{"formula": "(110)-oriented Sc3In2Te6 surface", "sg": "#12", "case": "thickness t = 11.9 Å", "xc": "DFT-PBEsol", "surface energy per unit area [J/m2]": 0.42}
{"formula": "(001)-oriented KCuS surface", "sg": "#62", "case": "thickness t = 9.3 Å", "xc": "PET-OMat-S (machine-learned potential)", "surface energy per unit area [J/m2]": 0.35}
{"formula": "(100)-oriented Ir3RhIn4 surface", "sg": "#139", "case": "thickness t = 9.1 Å", "xc": "DFT (r2SCAN)", "surface energy per unit area [J/m2]": 1.17}
{"formula": "(11-20)-oriented β-uranium disilicide surface", "sg": "#191", "case": "thickness t = 10.0 Å", "xc": "hybrid DFT (HSE06)", "remark": "doubtful: it includes the strain energy of another functional's geometry", "surface energy per unit area [J/m2]": 0.77}